Crystal & Case & Method & Remark & Result \\
\hline
Hf-doped GaN (P63mc, 1.39% of Ga sites substituted, 6.1×10²⁰ cm⁻³) & neutral dopants in a periodic supercell, undoped r2SCAN lattice parameters, without SOC & TASK on r²SCAN geometries & the same calculation in HSE06 missed its lab check & calculated change in the gap between the host-like VBM and CBM on doping 0.026 eV \\
R3m InGaZnO$_4$ with 11.1% of the Ga atoms replaced by V (1.4×10²¹ cm⁻³) & crystalline, separate Ga and Zn layers, periodic dopants (q = 0, site sym. m), undoped r2SCAN cell, w/o SOC & HSE06 on r²SCAN geometries & not checked against measurements; another form is close in energy, and other methods may prefer it; other states lie between the host-like edges & calculated change in the gap between the host-like VBM and CBM on doping 0.082 eV; calculated E$_g$ between filled and empty bands (doped supercell, sampled k-points) 1.539 eV \\
Si-doped cubic BN (F-43m) with 1.56% of the N sites substituted (1.3×10²¹ cm⁻³) & without spin-orbit coupling, r2SCAN cell size and shape kept as before doping, periodically spaced neutral dopants, local point group 3m & LAK on r²SCAN geometries & not checked against measurements; another form is close in energy, and other methods may prefer it; other states lie between the host-like edges & calculated change in the gap between the host-like VBM and CBM on doping 0.166 eV \\